| compound | symmetry | case | functional | ionization energy [eV] |
|---|---|---|---|---|
| Pb4Se3Te | P4/mmm | (110)-oriented surface, 15.5 Å film | vdW-DF3-opt2 | 4.65 |
| Zr2PtGe2 | P4/mbm | (100)-oriented surface, 6.5 Å film | optB88-vdW | 3.89 |